First-principles data

* Rh(111) on Hf-ended SrHfO3(010) (orthorhombic perovskite structure): r2SCAN+rVV10 with HSE06 band edges electron barrier 2.85 eV
* V2B3(010) (Cmcm)/Ag2SiS3(001) (P2_1/c) junction: r2SCAN+rVV10 (remark: this method failed a lab check: work of separation) work of separation 2.20 J/m²